* Ca6N2Te3 (12-32) surface (R-3c): r2SCAN+rVV10 surface energy 0.85 J/m²
* Ca2MgN2 (0 0 1) surface (Cmc21): r2SCAN meta-GGA (remark: may be polar) surface energy 1.14 J/m²
* CaCu5-type ThNi5 (21-30) surface: r2SCAN meta-GGA surface energy 2.21 J/m²
* RbGaSe2 (1 1 0) surface (C2/c): r2SCAN+rVV10 surface energy 0.41 J/m²
* Cs5RbPtTe2 (Pm), (110) surface: r2SCAN+rVV10 surface energy 0.28 J/m²
* CdAl12Sn5O24 (1 0 -2) surface (Pm): r2SCAN meta-GGA surface energy 1.02 J/m²
* CaSiN2 (1 1 0) surface (I-42d): r2SCAN meta-GGA surface energy 1.62 J/m²
* theta-CuAl2 (3 2 1) surface (I4/mcm): r2SCAN meta-GGA surface energy 1.27 J/m²
* Ti5Os8Sn3 (2 1 0) surface (Pm-3m): r2SCAN+rVV10 (remark: may be polar) surface energy 3.11 J/m²
* NiZr2N3 (1 0 -1) surface (P21/m): r2SCAN meta-GGA surface energy 1.31 J/m²
* Ca3Pb3Bi6Te16 (0001) surface (R-3m): r2SCAN+rVV10 surface energy 0.17 J/m²
* ZrNi4Cd (2 1 1) surface (F-43m), no spin: r2SCAN meta-GGA surface energy 2.16 J/m²
* Ti3GaN (1 1 0) surface (Pm-3m): r2SCAN meta-GGA surface energy 2.07 J/m²
* RuSbI (P213), (201) surface: r2SCAN+rVV10 surface energy 1.14 J/m²
* FeRuIrGe (P4/nmm), (100) surface: r2SCAN meta-GGA surface energy 1.62 J/m²
* Re2C (0001) surface (P63/mmc): r2SCAN meta-GGA surface energy 3.69 J/m²
* TaGaSi (1 1 1) surface (Cmcm): r2SCAN meta-GGA surface energy 1.66 J/m²
* MgRh2Ga (P4/mmm), (103) surface: r2SCAN meta-GGA surface energy 1.97 J/m²
* Na2Ca6Mn8Si15H3O42(BO3) (P1), (1 1 0) surface: r2SCAN+U (remark: may be polar) surface energy 0.89 J/m²
* Zr2AlN (20-21) surface (P63/mmc): r2SCAN meta-GGA surface energy 1.73 J/m²
* Ti2TaN3 (C2/m), (131) surface: r2SCAN meta-GGA surface energy 1.40 J/m²
* Ba2AlNbO6 (1 1 2) surface (Pmc21): r2SCAN meta-GGA surface energy 0.67 J/m²
* Hf2Ta4Rh5Ir2Sb7 (-1 1 1) surface (P1): r2SCAN meta-GGA (remark: may be polar) surface energy 1.81 J/m²
* Gd7HfV7SiO32 (0 1 0) surface (Fmm2): r2SCAN meta-GGA surface energy 0.41 J/m²